Ni6MoSi6 in P6/mmm (+1.2% biaxial strain in the (0001) plane) was studied in MACE-MPA-0 (machine-learned potential), where its E_strained − E_unstrained equals 4.249 meV/atom and its mean in-plane normal stress in the tension-positive convention equals 4.651 GPa.
Sr2ZrSnO6 in I4/m (+1.5% biaxial strain in the (001) plane, other dimensions held) was studied in DFT-r2SCAN, where its E_strained − E_unstrained equals 6.276 meV/atom and its mean in-plane normal stress in the tension-positive convention equals 5.017 GPa.
NbP in I41md (+1.5% uniaxial strain along [001]) was studied in PET-MAD-S 1.6 (machine-learned potential), where its E_strained − E_unstrained equals 1.992 meV/atom and its stress along the uniaxial loading direction (positive for tension) equals 2.646 GPa.
Within MACE-MPA-0 (machine-learned potential), inverse spinel magnesium gallium oxide in Imma, no. 74 (uniaxially strained by -0.8% along [010]) is found to have an E_strained − E_unstrained of 0.504 meV/atom and a stress along the uniaxial loading direction (positive for tension) of -1.930 GPa.
Within DFT-PBE, indium oxide fluoride in Fddd, no. 70 (ε_biax = +0.75% in the (010) plane) is found to have an E_strained − E_unstrained of 0.337 meV/atom and a mean in-plane normal stress in the tension-positive convention of 1.383 GPa.
Zn2SSe in P3m1 (-3% biaxial strain in the (0001) plane) was studied in MACE-MPA-0 (machine-learned potential), where its E_strained − E_unstrained equals 17.27 meV/atom and its mean in-plane normal stress in the tension-positive convention equals -4.366 GPa.
Within PET-OMAD-S (machine-learned potential), SiGe in Pmma (-3% biaxial strain in the (100) plane, other dimensions held) is found to have an E_strained − E_unstrained of 23.88 meV/atom and a mean in-plane normal stress in the tension-positive convention of -6.343 GPa.
Within PET-OMAD-S (machine-learned potential), MnP-type palladium monosilicide (ε_biax = -0.75% in the (001) plane) is found to have an E_strained − E_unstrained of 1.041 meV/atom and a mean in-plane normal stress in the tension-positive convention of -1.563 GPa.
ordered Ba0.5Sr0.5TiO3 in Fm-3m, no. 225 (uniaxially strained by -3% along [001]) was studied in DFT-PBE, where its E_strained − E_unstrained equals 9.891 meV/atom and its stress along the uniaxial loading direction (positive for tension) equals -8.472 GPa.
Within r2SCAN+D3(BJ), 2H-stannic sulfide (ε_biax = -0.8% in the (0001) plane) is found to have an E_strained − E_unstrained of 1.527 meV/atom and a mean in-plane normal stress in the tension-positive convention of -1.347 GPa.
full-Heusler VFe2Al (ε_biax = +1% in the (110) plane) was studied in WC, where its E_strained − E_unstrained equals 3.470 meV/atom and its mean in-plane normal stress in the tension-positive convention equals 4.262 GPa.
Ba2TiSnO6 in Pmm2, no. 25 (uniaxially strained by -0.8% along [001]) was studied in DFT-PBE, where its E_strained − E_unstrained equals 0.449 meV/atom and its stress along the uniaxial loading direction (positive for tension) equals -1.170 GPa.